First-principles data

formula, case, functional, remark, result
gaseous IrO2F2, name: difluorodioxoiridium, binary-encounter-Bethe (BEB) theory on Hartree-Fock orbitals with an ωB97M-V threshold, not checked against measurements; its ionization threshold is unsure, total ionization cross section at an incident electron energy of 12 eV 0.0204 Å²
gaseous TiCl3(OEt), name: trichloro(ethoxo)titanium, binary-encounter-Bethe (BEB) theory on Hartree-Fock orbitals with an ωB97M-V threshold, not checked against measurements, total ionization cross section at an incident electron energy of 12 eV 0.172 Å²; total ionization cross section at an incident electron energy of 15 eV 1.62 Å²
gaseous SiS2, name: silicon disulfide, binary-encounter-Bethe (BEB) theory on G0W0 levels//ωB97X-D3(BJ), not checked against measurements, total ionization cross section at an incident electron energy of 12 eV 0.581 Å²; total ionization cross section at an incident electron energy of 15 eV 2.48 Å²; total ionization cross section at an incident electron energy of 20 eV 5.30 Å²; total ionization cross section at an incident electron energy of 30 eV 8.64 Å²; total ionization cross section at an incident electron energy of 50 eV 10.7 Å²; total ionization cross section at an incident electron energy of 70 eV 10.6 Å²
gaseous ZrCl3(SMe), name: trichloro(methanethiolato)zirconium, binary-encounter-Bethe (BEB) theory on G0W0 levels//ωB97X-D3(BJ), not checked against measurements, total ionization cross section at an incident electron energy of 12 eV 0.486 Å²; total ionization cross section at an incident electron energy of 15 eV 3.36 Å²; total ionization cross section at an incident electron energy of 20 eV 8.62 Å²; total ionization cross section at an incident electron energy of 30 eV 15.4 Å²; total ionization cross section at an incident electron energy of 50 eV 20.4 Å²; total ionization cross section at an incident electron energy of 70 eV 21.2 Å²